SnZnTeSe (space group P3m1, trigonal); r2SCAN+rVV10; mean electron effective mass: 0.43 m_e
SrCuAlN (space group P4/nmm, tetragonal); DFT-PBEsol; volume: 17 Å³/atom
TaNbB4 (space group P6/mmm), 2 + 2 superlattice; hybrid DFT (HSE06); bulk modulus: 317 GPa
Ag<sub>2</sub>SnAsSe<sub>4</sub> (space group P1, triclinic); DFT (r2SCAN); density of states within about 0.4 eV of the Fermi level: 0.376 states/eV per atom
NbTaGa (space group P63/mmc); PBEsol+DMFT; largest lasting moment of a d shell in the paramagnet: 0.067 μB; largest instantaneous moment of a d shell: 1.745 μB; mass enhancement of the quasiparticles: 1.053
hexagonal close-packed Pd; DFT (r2SCAN); density of states within about 0.4 eV of the Fermi level: 1.840 states/eV per atom
Hf<sub>2</sub>CuPd (space group P2<sub>1</sub>/m, monoclinic), 4 + 4 superlattice; DFT-PBEsol; density of states within about 0.4 eV of the Fermi level: 0.618 states/eV per atom
Sr<sub>2</sub>La<sub>2</sub>LiCuS<sub>2</sub>Te<sub>4</sub> (space group Amm2, orthorhombic), 1 + 1 superlattice; DFT-PBEsol; formation energy: -1.5 eV/atom
ZrTiSe2S2 (space group P21/m), 2 + 2 superlattice; rVV10 (remark: doubtful: the gap is so narrow that the bands may be crossed or inverted); calculated band gap: 0.0 eV
TaNbGaC (space group Pc, monoclinic), 2 + 2 superlattice; DFT-PBEsol; volume: 14 Å³/atom
Mg<sub>2</sub>SeS (space group Pmc2<sub>1</sub>, orthorhombic), 1 + 1 superlattice; DFT (LDA); calculated band gap: 2.7 eV
YTiGe (space group P4/nmm, tetragonal); PBEsol+U; density of states within about 0.4 eV of the Fermi level: 1.065 states/eV per atom